Computed values

Task: estimate the GAM result for Ga5AlP2As4 (R3).
Answer: min. optical phonon freq. at Γ (imag. as negative) 70.44 cm-1

Task: estimate the r²SCAN result for anatase TiO2 (I41/amd) (+3% shear strain between [001] and [100]) (remark: doubtful: the differences between the cells may be largely numerical noise or rounding).
Answer: min. optical phonon freq. at Γ (imag. as negative) 137.8 cm-1

Q: What does LDA give for NiAs-type MgTe (P63/mmc) (+1.5% shear strain between [1-100] and [11-20])?
A: The min. optical phonon freq. at Γ (imag. as negative) is 95.53 cm-1, the mean electronic dielectric constant ε$_∞$ is 9.110 and the n$_∞$ (orientational average) is 3.018.

Q: What does PBEsol give for AgNNi3 (Pm-3m) (under biaxial strain of +3% in the (001) plane)?
A: The min. optical phonon freq. at Γ (imag. as negative) is 135.1 cm-1.

Task: estimate the rVV10 result for Sc$_2$SiGeS$_6$ (R3, No. 146) (at the lattice parameters of Sc$_2$SiGeSe$_6$).
Answer: min. optical phonon freq. at Γ (imag. as negative) 95.47 cm-1

Q: What does HISS give for CsZnBiF$_6$ (P312, No. 149)?
A: The min. optical phonon freq. at Γ (imag. as negative) is -54.51 cm-1.

Q: What does vdW-DF2 give for AuF2 (Cmce) (+2% uniaxial strain along [001]) (remark: doubtful: the differences between the cells may be largely numerical noise or rounding)?
A: The min. optical phonon freq. at Γ (imag. as negative) is 49.34 cm-1.

Task: estimate the PET-OMat-S (machine-learned potential) result for HfZrPdZn (P4mm, No. 99).
Answer: min. optical phonon freq. at Γ (imag. as negative) 93.07 cm-1

Q: What does PBEsol give for Sn$_2$PbSi$_5$ (P-42m, No. 111) (uniaxial [001] strain of -2.25%, laterally clamped)?
A: The min. optical phonon freq. at Γ (imag. as negative) is 47.15 cm-1.

Task: estimate the PBEsol result for SrNi$_2$Si (Pmmn, No. 59).
Answer: min. optical phonon freq. at Γ (imag. as negative) 71.47 cm-1

Q: What does rVV10 give for TiTeSe$_2$S$_2$ (P-1, No. 2)?
A: The min. optical phonon freq. at Γ (imag. as negative) is -83.64 cm-1.

Q: What does MACE-MPA-0 (machine-learned potential) give for Sr$_2$MnO$_2$F$_2$ (I4/mmm, No. 139) (remark: not the ground state; doubtful: it relaxed to a cell whose proportions differ from the given one's by over 8%)?
A: The min. optical phonon freq. at Γ (imag. as negative) is 108.5 cm-1.

Q: What does PBEsol give for NiAs-type titanium monosulfide ((10-10) plane strained biaxially by -2.4%)?
A: The min. optical phonon freq. at Γ (imag. as negative) is 264.5 cm-1.

Q: What does PBEsol give for VWIrCu (Pmmm, No. 47)?
A: The min. optical phonon freq. at Γ (imag. as negative) is 127.4 cm-1, the total EPC strength λ is 0.456 and the electron mean free path at 300 K is 6.418 nm.

Q: What does PBEsol give for hexagonal Fe$_3$Sn (+5.4% shear, axes [11-20] and [0001])?
A: The min. optical phonon freq. at Γ (imag. as negative) is 105.8 cm-1.

Task: estimate the PBEsol result for SrAuCuSi$_2$ (I-4m2, No. 119) (+1.6% [001] uniaxial strain).
Answer: min. optical phonon freq. at Γ (imag. as negative) 77.06 cm-1

Task: estimate the vdW-DF-C09 result for RbAuF$_6$ (R-3, No. 148).
Answer: min. optical phonon freq. at Γ (imag. as negative) 93.12 cm-1

Task: estimate the HSE06 result for RhNiCuIn (F-43m, No. 216).
Answer: min. optical phonon freq. at Γ (imag. as negative) 168.2 cm-1

Q: What does PBEsol give for InZr3 (I4/mmm)?
A: The min. optical phonon freq. at Γ (imag. as negative) is 127.5 cm-1, the phonon-limited in-plane resistivity ρ$_{ab}$ at 300 K is 37.65 uOhm cm, the c-axis electron-phonon resistivity at 300 K is 88.66 uOhm cm, the total EPC strength λ is 0.594 and the electron mean free path at 300 K is 2.985 nm.

Task: estimate the r²SCAN result for K3ZnF6 (P-1) (+3% biaxial strain in the (001) plane, other dimensions held).
Answer: min. optical phonon freq. at Γ (imag. as negative) 39.70 cm-1

Q: What does PBEsol give for VNbRh6 (P4/mmm)?
A: The min. optical phonon freq. at Γ (imag. as negative) is 124.9 cm-1, the phonon-limited in-plane resistivity ρ$_{ab}$ at 300 K is 10.01 uOhm cm, the c-axis electron-phonon resistivity at 300 K is 9.733 uOhm cm, the total EPC strength λ is 0.270 and the electron mean free path at 300 K is 11.04 nm.

Task: estimate the WC result for Ti3AlC (Pm-3m) (+1.2% biaxial strain in the (001) plane).
Answer: min. optical phonon freq. at Γ (imag. as negative) 219.6 cm-1

Task: estimate the PBEsol result for Mg$_2$ZrO$_4$ (Pbam, No. 55).
Answer: min. optical phonon freq. at Γ (imag. as negative) 66.90 cm-1, mean electronic dielectric constant ε$_∞$ 3.863 and n$_∞$ (orientational average) 1.966

Task: estimate the HSE06 result for PbMgC$_2$O$_6$ (R-3, No. 148).
Answer: min. optical phonon freq. at Γ (imag. as negative) 84.86 cm-1